Task: estimate the GGA-PBEsol result for Lu6In3PN2 [C2/m].
Answer: Debye temperature from elastic wave velocities 280.1 K

Task: estimate the GGA-PBEsol result for Mg4Zn3O7 [I4/mmm].
Answer: Debye temperature from elastic wave velocities 688.3 K

Task: estimate the GGA-PBEsol result for HfAuCuAl [F-43m].
Answer: Debye temperature from elastic wave velocities 214.6 K

Task: estimate the GGA-PBEsol result for Lu2Ni2Ga [Immm].
Answer: Debye temperature from elastic wave velocities 268.6 K

Task: estimate the GGA-PBEsol result for NaO3 [P21].
Answer: Debye temperature from elastic wave velocities 214.8 K

Q: What does GGA-PBEsol give for ZnGaAsO [Pca21]?
A: The Debye temperature from elastic wave velocities is 339.8 K.

Task: estimate the DFT-LDA result for PbSiGe2 [C2/m].
Answer: Debye temperature from elastic wave velocities 283.9 K

Task: estimate the GGA-PBEsol result for Sr2BiCl [R-3m].
Answer: Debye temperature from elastic wave velocities 157.2 K